Simulation summary

MnAs2 (space group Pnnm) | phonons alone in PBEsol, with the spins held in order, at 300 K | electron-phonon resistivity ρ_e-ph at T = 300 K: 135.24 μΩ-cm | electron MFP for e-ph scattering ℓ_e-ph(300 K): 2.8 nm
Ir2FeGa (space group Fm-3m) | phonons alone in PBEsol, with the spins held in order, at 300 K | electron-phonon resistivity ρ_e-ph at T = 300 K: 7.21 μΩ-cm | electron MFP for e-ph scattering ℓ_e-ph(300 K): 46.8 nm
Ir2FeAl (space group Fm-3m) | phonons alone in PBEsol, with the spins held in order, at 300 K | electron-phonon resistivity ρ_e-ph at T = 300 K: 7.71 μΩ-cm | electron MFP for e-ph scattering ℓ_e-ph(300 K): 43.3 nm
TiFe3 (space group Fm-3m) | phonons alone in PBEsol, with the spins held in order, at 300 K | electron-phonon resistivity ρ_e-ph at T = 300 K: 21.56 μΩ-cm | electron MFP for e-ph scattering ℓ_e-ph(300 K): 6.7 nm
CoCu (space group P4/mmm) | phonons alone in PBEsol, with the spins held in order, at 300 K | electron-phonon resistivity ρ_e-ph at T = 300 K: 3.18 μΩ-cm | electron MFP for e-ph scattering ℓ_e-ph(300 K): 41.0 nm
C15 HfFe2 (space group Fd-3m) | phonons alone in PBEsol, with the spins held in order, at 300 K | electron-phonon resistivity ρ_e-ph at T = 300 K: 19.89 μΩ-cm | electron MFP for e-ph scattering ℓ_e-ph(300 K): 6.0 nm